{"formula": "self-trapped holes (a peroxide at charge +2) in amorphous InGaZnO4 (cooled at 270 K/ps)", "xc": "DD-PBE0", "remark": "a learned potential made the glass; not checked against measurements, and a related check on crystals missed", "inter-site SD of the +2/0 charge transition level (CTL) for sites at the top of the VB [eV]": 0.20, "standard deviation of the (+2/0) charge transition level above the VBM, across sites at the top of the valence band [eV]": 0.22}